First-principles data

partially F-terminated AlN(0001) (three F to every four top Al atoms), F atom (bonded to Al of the surface) of reacted CF2 (split into C (on Al and N) and 2 × F (on Al)), areal coverage of 1.00 per square nanometer / r2SCAN on r2SCAN+rVV10 geometries (remark: the slab has an unscreened polarization field; other products may be lower) / Bader effective charge of fluorine in the ground state -0.86 e / final-state Bader charge of F, including the core-hole charge -0.02 e / increase in the adsorbate's Bader electron population with the core hole (an overestimate of the charge transfer) 0.12
cubic Sc2O3 (space group Ia-3), F on O's site next to a vacancy of O, charge +1, atom: F with 4 Sc at 2.18 to 2.30 Å and 5 O at 2.69 to 2.75 Å, part of the defect / DFT-r2SCAN (remark: leaves out electrons in basins with no nucleus) / ground-state partial charge on fluorine from Bader analysis -0.84 e
amorphous Si3N4 (F: 4.3 nm⁻², NH: 4.3 nm⁻²), F atom (bonded to Si of the surface) of reacted WF6 (split into F5W (on N) and F (on Si)), areal coverage of 0.86 per square nanometer / r2SCAN on r2SCAN+rVV10 geometries (remark: one small patch, and a learned potential made the glass; the surface is metastable, as it has a lower form; other products may be lower) / Bader effective charge of fluorine in the ground state -0.86 e / final-state Bader charge of F, including the core-hole charge -0.04 e / increase in the adsorbate's Bader electron population with the core hole (an overestimate of the charge transfer) 0.07
CH3-terminated Si(111) (one CH3 per surface Si atom), F atom (bonded to C of the surface) of reacted XeF2 (split into Xe (with no bond to the surface), CH3F (with CH3 from the slab, with no bond to the surface) and F (on Si)), areal coverage of 0.87 per square nanometer / r2SCAN on r2SCAN+rVV10 geometries (remark: other products may be lower) / Bader effective charge of fluorine in the ground state -0.67 e / final-state Bader charge of F, including the core-hole charge 0.07 e / increase in the adsorbate's Bader electron population with the core hole (an overestimate of the charge transfer) 0.26
wurtzite GaN (space group P63mc), F on N's site next to S on N's site, charge +1, atom: F with 3 Ga at 1.92 to 2.41 Å, part of the defect / DFT-r2SCAN / ground-state partial charge on fluorine from Bader analysis -0.84 e
adsorbate-free CoSi2(111) cut to expose an intact Si-Co-Si sandwich layer, F atom (bonded to Ta, and to Si of the surface; one of 2 alike) of intact adsorbed TaF5, areal coverage of 0.91 per square nanometer / r2SCAN on r2SCAN+rVV10 geometries (remark: partly dissociated, with a bond stretched by over 18%) / Bader effective charge of fluorine in the ground state -0.86 e / final-state Bader charge of F, including the core-hole charge -0.11 e / increase in the adsorbate's Bader electron population with the core hole (an overestimate of the charge transfer) 0.41
adsorbate-free W(110), F atom (bonded to W, and to W of the surface; one of 3 alike) of intact adsorbed WF6, areal coverage of 0.88 per square nanometer / r2SCAN on r2SCAN+rVV10 geometries (remark: at best metastable, as a reacted form is lower) / Bader effective charge of fluorine in the ground state -0.71 e / final-state Bader charge of F, including the core-hole charge -0.07 e / increase in the adsorbate's Bader electron population with the core hole (an overestimate of the charge transfer) 0.59
hydroxylated (001) surface of monoclinic HfO2 with 7.6 bridging OH groups per nm², F atom (bonded to Hf of the surface) of reacted F2 (split into 2 × F (on Hf)), areal coverage of 0.95 per square nanometer / r2SCAN on r2SCAN+rVV10 geometries (remark: other products may be lower) / Bader effective charge of fluorine in the ground state -0.73 e / final-state Bader charge of F, including the core-hole charge 0.02 e / increase in the adsorbate's Bader electron population with the core hole (an overestimate of the charge transfer) 0.24
clean anatase TiO2(101), F atom (bonded to Ti of the surface; F-surface Ti 1.75 Å) of reacted XeF2 (split into Xe (with no bond to the surface) and 2 × F (on Ti)), areal coverage of 0.86 per square nanometer / r2SCAN on r2SCAN+rVV10 geometries (remark: other products may be lower) / Bader effective charge of fluorine in the ground state -0.60 e / final-state Bader charge of F, including the core-hole charge 0.05 e / increase in the adsorbate's Bader electron population with the core hole (an overestimate of the charge transfer) 0.32